Computed values

| Crystal | Space group | System | Functional | Remark | Ionization potential [eV] |
|---|---|---|---|---|---|
| magnesium mercury sulfide (MgHgS2) | #33 | (010)-oriented surface, 4.1 Å thick layer | r²SCAN | - | 6.45 |
| bismuth telluride | - | 2D sheet | GGA-PBEsol | - | 5.26 |
| Ba4I5P | #12 | (010)-oriented surface, 9.7 Å thick layer | GGA-PBEsol | - | 3.94 |
| yttrium tungsten nitride (YWN3) | #26 | (010)-oriented surface, 5.9 Å thick layer | DFT-LDA | - | 5.62 |
| intermetallic Ba2Pt3 | #64 | (110)-oriented surface, 4.9 Å thick layer | HSE | - | 3.20 |
| sodium aluminum selenide (NaAlSe2) | #12 | (001)-oriented surface, 5.6 Å thick layer | TM | - | 6.19 |
| thiodithiazyl dichloride | - | Br_S defect (site 3 of 3) in a sheet, 1 of 15 replaced | SCAN+rVV10 | doubtful | 6.15 |
| Cd3SeTe4Zn2 | #44 | (100)-oriented surface, 8.8 Å thick layer | MS0 | - | 5.37 |
| iron bismuth tin oxide (FeBi2SnO6) | #14 | (010)-oriented surface, 6.0 Å thick layer | HSE12s | - | 5.92 |
| Ga3SSeTe | - | 2D sheet | r²SCAN | doubtful | 5.48 |
| cadmium zinc oxide (CdZn4O5) | #82 | (100)-oriented surface, 11.0 Å thick layer | r2SCAN+D4 | - | 6.05 |
| GeNaP | #186 | (11-20)-oriented surface, 5.4 Å thick layer | GGA-PBEsol | - | 3.93 |
| Hf2ZrSe6 | C2/m | sheet, 2 layers | r2SCAN+rVV10 | - | 5.92 |
| magnesium cadmium zinc sulfide (MgCd3Zn2S6) | #157 | (10-10)-oriented surface, 17.9 Å thick layer | r²SCAN | - | 6.35 |
| LiNbO3-type magnesium titanate | - | (11-20)-oriented surface, 10.1 Å thick layer | r²SCAN | - | 7.29 |
| Sc2Se2Te | #71 | (100)-oriented surface, 5.9 Å thick layer | r²SCAN | - | 4.88 |
| ZrP2O6F2 | - | neutral F vacancy in a sheet, 33-atom cell | HSE | doubtful | 7.29 |
| scandium indium aluminum nitride (ScInAl2N4) | #156 | (11-20)-oriented surface, 6.6 Å thick layer | DFT-LDA | - | 5.16 |
| AsCrTe | #29 | (100)-oriented surface, 12.6 Å thick layer | TPSS | - | 4.86 |
| ScCoH3 | Cmcm | (100) surface, 6.9 Å film | r²SCAN | - | 3.40 |
| rubidium nickel tribromide | #194 | (11-20)-oriented surface, 10.9 Å thick layer | r²SCAN | not the ground state | 5.91 |
| KCdBiCl6 | P312 | (11-20) surface, 6.9 Å film | r²SCAN | - | 7.56 |
| strontium selenite | #11 | (100)-oriented surface, 4.2 Å thick layer | HSE12 | - | 6.70 |
| magnesium acetylide | - | film with its surfaces parallel to the (110) planes, approximately 14 Å thick | DFT-LDA | - | 6.57 |